compound  symmetry  system  method  remark  result
the gas-phase reaction Hf(CH3)2Cp2 + cyclo[CH2SiH2CH2SiH2] → Hf(CH2SiH2CH2SiH2CH3)(CH3)Cp2  -  second reactant: a molecular model of a carbosilane ring of two Si; surface modeled: a low-k organosilicate  PBE0-D3(BJ)//ωB97X-D3(BJ)  not checked against measurements  enthalpy of reaction at 298 K -108.9 kJ/mol
tetragonal MoSi$_2$  I4/mmm  W$_{\mathrm{i}}$ migration  optB86b-vdW on r2SCAN geometries  not checked against measurements  E$_m$ in the (001) plane 1.35 eV; 3D migration barrier 2.58 eV; true interstitial energy above the ground-state configuration on a host lattice site 0.08 eV; diffusion barrier between interstitial sites, excluding paths that rest on a host atom's site 1.27 eV
the reaction CH2NH2* → CHNH2* + H* on Si-terminated C49-TiSi2(021) (axes a < c < b)  -  -  harmonic transition-state theory on r2SCAN+rVV10//rev-vdW-DF2  the same calculation in rev-vdW-DF2 missed its lab check on barriers  log10 of the forward rate constant in s⁻¹ at 200 °C -0.8; log10 of the forward rate constant in s⁻¹ at 300 °C 1.6; log10 of the forward rate constant in s⁻¹ at 400 °C 3.4; log10 of the reverse reaction rate per site in s⁻¹ at unit coverages and 300 °C 4.6
gas-phase reaction Ru(C2H5)Cp(CO)2 + Si(OH)(OSiH3)3 → RuCp(OH)(CO)2 + Si(OSiH3)3(CH2CH3)  -  second reactant: a molecular model of a lone silanol; surface modeled: silica  r2SCAN-D4//ωB97X-D3(BJ)  not checked against measurements  ΔH‡ (298 K, singlet path, vs. separated reactants) 228.9 kJ/mol
monoclinic ZrO$_2$  -  oxygen–zirconium divacancy, charge -1, spin 1/2, on the O site with 3 Zr at a mean 2.09 Å, about C1 symmetry, nucleus: Zr with 7 O at 2.05 to 2.27 Å, 4.63 Å from the atom with the most spin  HSE06  this charge is never the stable one; the isotropic part is numerically unsure by about 3 MHz; the isotropic part lacks core polarization  isotropic hyperfine parameter a for zirconium-91 -2.25 MHz
reaction Al(C2H5)3Cl* + Ti(N(CH3)2)2Cl* → Ti(N(CH3)2)2(C2H5)Cl* + Al(C2H5)2Cl* on Al-terminated Al3Ti(110)  -  -  optB88-vdW//rev-vdW-DF2  this method puts whole depositions too far uphill  reaction energy with each species adsorbed separately 0.03 eV
amorphous InGaZnO4 of low density (5.53 g/cm³)  -  In atom (neighbours O at 2.07, 2.09, 2.13, 2.14 and 2.24 Å; nearest metal In at 3.01 Å; 5.65 Å from the defect) at an O vacancy (charge +1; the missing O was bonded to 3 In; nearest metals In at 1.9 Å, In at 2.0 Å, In at 2.6 Å, Ga at 2.9 Å and In at 3.1 Å)  r²SCAN  not checked against measurements; a learned potential made the glass; this method's Ga and In couplings were 30 to 70% too small in two measured radicals; the isotropic part lacks core polarization; this form is never the stable one in HSE06  ¹¹⁵In isotropic hyperfine coupling constant 26.3 MHz; principal value of A(¹¹⁵In) with the smallest magnitude 25.0 MHz; principal ¹¹⁵In hyperfine coupling constant of intermediate magnitude 25.5 MHz; principal hyperfine parameter A$_{ii}$ of ¹¹⁵In (largest in magnitude) 28.3 MHz
amorphous In-Zn-O with In:Zn = 5:1  -  O atom (bonded to 4 In; 3.04 Å from the defect) at interstitial H (charge -1; as a hydroxyl; nearest metals In at 2.7 Å, In at 2.8 Å, In at 2.8 Å, In at 2.8 Å and In at 2.9 Å)  r²SCAN  such values missed their lab check; a learned potential made the glass; metals trap two of the electrons, and in HSE06 such forms are almost never as stable as charge +1; includes a lasting rearrangement of the glass  oxygen-17 quadrupolar coupling C_Q 1.42 MHz; EFG asymmetry parameter η 0.63
cubic In$_2$O$_3$  -  native O interstitial, charge +1, spin 1/2, about C1 symmetry, nucleus: In with 6 O at 2.08 to 2.21 Å, 3.15 Å from the atom with the most spin  DD-PBE0 on HSE06 geometries  -  NQCC of ¹¹⁵In 165 MHz; net spin within the atom's Voronoi cell -0.001 electrons
gaseous IrI(CO)  -  name: carbonyliodoiridium  ωB97M-V without VV10//ωB97X-D3(BJ)  a ground state's spin is unsure  permanent dipole moment 2.56 D
amorphous oxide with a metal composition of In:Ga:Zn = 1:1:2  -  Zn atom (bonded to 4 O; 3.56 Å from the defect) at an O vacancy (charge +2; the missing O was bonded to 1 In and 3 Zn; nearest metals Zn at 2.0 Å, Zn at 2.0 Å, Zn at 2.3 Å, In at 2.4 Å and In at 3.3 Å)  HSE06 on r2SCAN geometries  such values missed their lab check; a learned potential made the glass; includes a lasting rearrangement of the glass  ⁶⁷Zn quadrupole coupling C_Q (eQV_zz/h) 13.1 MHz
reaction hfac* + HI* → Hhfac* + I* on Rh(111)  -  Hhfac: hexafluoroacetylacetone (enol), hfac: hexafluoroacetylacetonate  rev-vdW-DF2  this method missed its lab check; a lower minimum lies just before the saddle; the top lies below the separated reactants or products  E$_a$ relative to separately adsorbed reactants -0.13 eV
gaseous SiF(NH2)2  -  name: diamidofluorosilicon  ωB97M-V//ωB97X-D3(BJ)  -  rms radius of the anion orbital holding the extra electron after geometry relaxation 1.8 Å
SiH3 adsorbed on Si-terminated NiSi2(111) precovered with 3.3 acac per nm²  -  1.54 nm² cell, acac: acetylacetonate  RPBE//rev-vdW-DF2  the same calculation in rev-vdW-DF2 missed its lab check on clean surfaces; the clean surface's cell may differ in width  weakening of adsorption relative to the clean surface (positive if weaker) 0.46 eV
model SiOCH: methylated a-SiO$_2$, 2.8 Si-CH$_3$ nm⁻², 1.4 OH nm⁻²  -  tricarbonyl(2,3-dimethylbutadiene)ruthenium adsorbed on a full inhibitor layer of acetic acid (bound by AcOH + OH* → C2H3O2* + H2O; 0.7 per nm²), lateral cell area: 1.45 nm²  transition-state theory on optB88-vdW//r2SCAN+rVV10  not checked against measurements; one patch of a glass that a learned potential made; the slab may have a lower form; with estimated vibrations  log10 of the molecular desorption rate constant in s⁻¹ at 150 °C 9.8; log10 of the molecular desorption rate constant in s⁻¹ at 250 °C 11.5; log10 of the molecular desorption rate constant in s⁻¹ at 350 °C 12.6
amorphous Ga-Zn-O with Ga:Zn = 5:1  -  Ga atom (with a share of the trapped electrons; neighbours O at 1.89, 1.90, 1.95 and 2.10 Å; nearest metal Ga at 2.38 Å; 1.45 Å from the defect) at an O vacancy holding one H (charge -1; as H on metal; the missing O was bonded to 2 Ga and 2 Zn; nearest metals Ga at 1.4 Å, Ga at 1.7 Å, Ga at 2.1 Å, Ga at 3.0 Å and Ga at 3.6 Å)  HSE06 ΔSCF on r2SCAN geometries  not checked against measurements; a learned potential made the glass; metals trap two of the electrons, and in HSE06 such forms are almost never as stable as charge +1; without the cell's charged background, about 0.2 eV higher per unit of positive charge  Ga 2p XPS binding energy shift vs. the mean over Ga atoms in the defect-free film -0.89 eV
gas-phase reaction RuO4 + Si(NH2)(OSiH3)3 → RuO3(NHSi(OSiH3)3)(OH)  -  second reactant: a molecular model of an amino group on oxide; surface modeled: silicon oxynitride  ωB97X-D3(BJ)  -  Hirshfeld atomic charge on ruthenium in reactant 1 1.07 e; r(H-N) for the reacting bond of reactant 2 1.01 Å; Mayer bond order (MBO) of the reactive H–N bond in the second reactant 0.93
hexagonal Ru  P6$_3$/mmc  Rh replacing Ru at the coherent twin interface with (10$\bar{1}$1) twin plane  r²SCAN  -  Q$_{Bader}$ of Rh on the tighter site of the fault plane -0.24 e; Rh nearest-neighbour distance at the tighter fault-plane site 2.547 Å; QTAIM charge of Rh at a site remote from the fault -0.23 e; shortest bond length of Rh in the bulk-like region away from the fault 2.655 Å; relaxation volume at a bulk-like site far from the fault plane 0.2 Å^3
gaseous WF6(CO)  -  -  PBE0-D3(BJ)  -  permanent dipole moment 0.34 D; ε$_{HOMO}$ -10.81 eV; calculated E$_{LUMO}$ − E$_{HOMO}$ 6.41 eV; zero point energy 52.5 kJ/mol; molar entropy under standard conditions of pressure, 298 K 469 J/(mol K); harmonic wavenumber of the strongest infrared band 715 cm⁻¹
an isolated pair of neutral Rh and In atoms  -  lowest electronic state found, spin-unrestricted  scalar-relativistic PBE0  unlike r2SCAN's  excess of α over β electrons at an interatomic distance of 0.4 Å 2
aqueous [NbF4(OH)(H2O)]  -  distorted octahedral, singlet  B3LYP-D4/C-PCM with no outer waters  -  shortest Nb–F bond length 1.910 Å; length of the longest niobium–fluorine bond 1.916 Å; Nb–O distance to the hydroxido ligand 1.819 Å; Nb–O(water) bond distance 2.258 Å
gas-phase reaction Ti(OMe)4 + H2 → TiH(OMe)3 + MeOH  -  -  transition-state theory on r2SCAN-D4//PBE0-D3(BJ)  not checked against measurements; the saddle lies below the separated products  log10 of the rate per molecule in s⁻¹ at a co-reactant partial pressure of 100 Pa and 200 °C -10.6; log10 of the rate per molecule in s⁻¹ at a co-reactant partial pressure of 100 Pa and 300 °C -8.1; log10 of the rate per molecule in s⁻¹ at a co-reactant partial pressure of 100 Pa and 400 °C -6.2
Gd/Ta co-substituted Pca2₁ HfO$_2$ (Gd on 12.5% of cation sites, Ta on 12.5% of cation sites)  -  zero stress, single Hf$_{24}$Gd$_4$Ta$_4$O$_{64}$ SQS, single domain, axis 1 ∥ long axis, axis 3 ∥ P (fluorite reference)  LDA  not checked against measurements  piezoelectric coefficient e$_{33}$ -1.72 C/m²; piezoelectric coefficient e$_{31}$ -1.44 C/m²; piezoelectric coefficient e$_{32}$ -1.42 C/m²; piezoelectric coefficient e$_{15}$ -0.17 C/m²; piezoelectric coefficient e$_{24}$ 0.80 C/m²
extra O atom at an interstitial site near the amorphous Al$_2$O$_3$/amorphous InGaZnO$_4$ interface  -  5.3 Å into the amorphous InGaZnO4 from interface 2, bonded to 1 Ga + 1 O + 1 Zn at charge +2, bonded to 1 Ga + 2 In at charge -2  HISS  one site in one model; not converged with the cell's size; its depth differs with its charge; the same calculation in HSE06 missed its lab check  effective electron correlation energy, U_eff, of the defect in charge state -1 -0.81 eV